First-principles data

According to r2SCAN+rVV10, Ga substituting for Zn in MgSc2Zn in P4mm (1 in 8) has a substitution energy of -0.50 eV.